hybrid DFT (HSE06) predicts that trigonal C1 N1 Si2 Zr4 in P-3m1 has a calculated band gap Eg of 0.0 eV.
DFT (LDA) gives orthorhombic Hg2 Mg1 Te3 in Imm2 (at 6 GPa) a calculated band gap Eg of 0.5 eV.